Calculated properties

* tetragonal SmPd2Ga2 (103) surface in I4/mmm, slab: large: r2SCAN meta-GGA DFT-r2SCAN CO adsorption energy -1.22 eV
* rhombohedral BiSbTe3 (11-20) surface in R3m: r2SCAN meta-GGA DFT-r2SCAN CO adsorption energy -0.13 eV
* orthorhombic YPtGe (210) surface in Pnma, slab: large: r2SCAN meta-GGA DFT-r2SCAN CO adsorption energy -1.588 eV
* cubic Ti4As3 in I-43d: r2SCAN meta-GGA (remark: −2.30 eV on another face) DFT-r2SCAN CO adsorption energy -2.62 eV
* Magnéli phase Ti6O11 (103) surface: r2SCAN meta-GGA DFT-r2SCAN CO adsorption energy -1.095 eV
* monoclinic MnRuSb6 (001) surface in C2/m, slab: large: r2SCAN meta-GGA DFT-r2SCAN CO adsorption energy -0.90 eV
* tetragonal MnPt8 (301) surface in I4/mmm: r2SCAN meta-GGA DFT-r2SCAN CO adsorption energy -1.86 eV, C adsorption energy (r2SCAN) 2.61 eV, r²SCAN adsorption energy difference ΔE_C − ΔE_CO 4.48 eV
* MnPd7 in Fm-3m, (111) surface: r2SCAN meta-GGA DFT-r2SCAN CO adsorption energy -2.022 eV
* orthorhombic Ho3Te2 in Pnma: r2SCAN meta-GGA (remark: −3.02 eV on another face) DFT-r2SCAN CO adsorption energy -3.60 eV
* tetragonal Pt3Ge (101) surface in I4/mcm: r2SCAN meta-GGA DFT-r2SCAN CO adsorption energy -1.874 eV
* rock salt HfC (100) surface in Fm-3m: r2SCAN meta-GGA DFT-r2SCAN CO adsorption energy -1.36 eV
* CsCl-type TiBe (110) surface, slab: large: r2SCAN meta-GGA DFT-r2SCAN CO adsorption energy -3.18 eV
* tetragonal Ru4BeSi3 in I4/mmm: r2SCAN meta-GGA (remark: −2.16 eV and −2.07 eV on other faces) DFT-r2SCAN CO adsorption energy -0.894 eV
* monoclinic Dy2GaSi (010) surface in P21/m: r2SCAN meta-GGA DFT-r2SCAN CO adsorption energy -2.19 eV
* tetragonal TaMnPt2 (112) surface in I4/mmm: r2SCAN meta-GGA DFT-r2SCAN CO adsorption energy -1.53 eV, C adsorption energy (r2SCAN) 2.36 eV, r²SCAN adsorption energy difference ΔE_C − ΔE_CO 3.89 eV
* FeB-type TiSi in Pnma, (211) surface, slab: large: r2SCAN meta-GGA DFT-r2SCAN CO adsorption energy -2.03 eV